Simulation summary

| Compound | Space group | Theory | Remark | Excess enthalpy over a mechanical mixture of R-3m MgCN2 and R-3m CdCN2 [meV per atom] |
|---|---|---|---|---|
| monoclinic MgCd2C3N6 | C2/m | HSE06 | doubtful: it includes the strain energy of another functional's geometry | 4.450 |
| monoclinic Mg2CdC3N6 | C2/m | LDA | doubtful: it includes the strain energy of another functional's geometry | 2.842 |